Computed values

With PBE, we obtain for C14 HfFe2 (+0.75% uniaxial strain along [0001]) a magnetic moment of 1.01 μB per atom. In the lab, unstrained HfFe2 (MgCu2 type, Fd-3m) shows a saturation moment per atom of 0.973 μB.
With HSE06, we obtain for tetragonal SnNiPF in P4/mmm (at 4 GPa) a magnetic moment of 0.28 μB per atom.
Calculations on filled skutterudite LaFe4Sb12 (+2.25% biaxial strain in the (111) plane, other dimensions held) with PBEsol yield a magnetic moment of 0.06 μB per atom.
Calculations on orthorhombic CrTaSe4 in Cmmm with HSE06 yield a magnetic moment of 0.52 μB per atom.
Calculations on tetragonal CuMnSb in I-4m2 with SCAN yield a magnetic moment of 0.00 μB per atom.
With PBE, we obtain for Al3CoN in R3m a magnetic moment of 0.14 μB per atom.
Calculations on orthorhombic iron monotelluride in Cmcm with PBEsol (remark: not the ground state) yield a magnetic moment of 0.00 μB per atom.
Calculations on Rb2KFeF6 in Fm-3m with revPBE yield a magnetic moment of 0.50 μB per atom.
Calculations on tetragonal Fe4CoPt5 in P4/mmm (-1.5% uniaxial strain along [100]) with PBEsol yield a magnetic moment of 1.50 μB per atom.
With PBE, we obtain for tetragonal Cu3Co3Ni4 in P4mm a magnetic moment of 0.66 μB per atom.
With PBEsol, we obtain for rhombohedral FeIr in R-3m (-1.5% biaxial strain in the (0001) plane) a magnetic moment of 0.00 μB per atom.
Calculations on cubic Ni2ZnPb in Fm-3m (on the lattice of Ni2ZnGe) with revPBE yield a magnetic moment of 0.00 μB per atom.
Calculations on monoclinic HfTi2VO8 in P2 with rSCAN yield a magnetic moment of 0.08 μB per atom.
Calculations on Co2PdNi3 in P3m1 with PBEsol yield a magnetic moment of 0.94 μB per atom.
Calculations on trigonal CdMnS2 in P3m1 (on the lattice of CdZnS2) with PBEsol yield a magnetic moment of 1.25 μB per atom.
With r2SCAN, we obtain for rhombohedral iron platinum in R-3m a magnetic moment of 1.65 μB per atom. Experimentally, FePt (L1_0, P4/mmm) has a saturation moment per atom of 1.7 μB (approximate value, magnetometry).
With PBE, we obtain for hexagonal Fe3AgB2 in P6_422 a magnetic moment of 0.99 μB per atom.
With PBEsol, we obtain for MnFeNi in I4mm (+1.5% uniaxial strain along [001]) (remark: not the ground state) a magnetic moment of 1.26 μB per atom.
With PBE, we obtain for trigonal FeCo2 in P-3m1 a magnetic moment of 1.97 μB per atom.
With PBEsol, we obtain for CaCu5-type LaCo5 in P6/mmm (-1.5% uniaxial strain along [1-100]) a magnetic moment of 1.12 μB per atom. Experimentally, unstrained LaCo5 (CaCu5 type, P6/mmm) has a saturation moment per atom of 1.18 μB (4.2 K).
With r²SCAN+rVV10, we obtain for trigonal vanadium diselenide in P-3m1 (remark: not the ground state) a magnetic moment of 0.36 μB per atom.
Calculations on Mn2PtPd in Pmmm with PBEsol (remark: not the ground state) yield a magnetic moment of 2.22 μB per atom.
With r2SCAN, we obtain for monoclinic InVP2Cl2 in Pm a magnetic moment of 0.33 μB per atom.
With PBE, we obtain for VMoSTe3 in P3m1 a magnetic moment of 0.16 μB per atom.
With AM05, we obtain for monoclinic MgMnTe2 in Cm (+2.25% uniaxial strain along [001]) a magnetic moment of 0.00 μB per atom.
Calculations on Cs2MnO3 in Cmce with r2SCAN yield a magnetic moment of 0.50 μB per atom.
With PBE, we obtain for B20 manganese monosilicide in P2_13 (-2.4% biaxial strain in the (001) plane, other dimensions held) a magnetic moment of 0.44 μB per atom. Experimentally, unstrained MnSi (B20, P213) has a saturation moment per atom of 0.2 μB (spontaneous moment per Mn; helimagnetic in zero field).
With PBEsol, we obtain for monoclinic CoPd in Pm a magnetic moment of 1.06 μB per atom. In experiments on CoPd (Fm-3m), the saturation moment per atom is 1.16 μB (extrapolated to 0 K and infinite field, magnetic induction).
With r2SCAN, we obtain for orthorhombic HfFeCoNi in Pmm2 a magnetic moment of 0.97 μB per atom.
With r²SCAN+rVV10, we obtain for tetragonal MnFePt3Ni3 in P-4m2 a magnetic moment of 1.30 μB per atom.
With PBE+U, we obtain for Cr3V2O8 in P21 a magnetic moment of 0.92 μB per atom.
Calculations on cubic cobalt chromite in F-43m (-2.25% biaxial strain in the (111) plane, other dimensions held) with r2SCAN yield a magnetic moment of 0.86 μB per atom. As measured, unstrained CoCr2O4 (spinel, Fd-3m) has a saturation moment per atom of 0.0257 μB.